| compound | space group | method | heat of formation [eV/atom] |
|---|---|---|---|
| ordered InAs$_{0.5}$P$_{0.5}$ | No. 8 | PET-OMat-S (machine-learned potential) | -0.2 |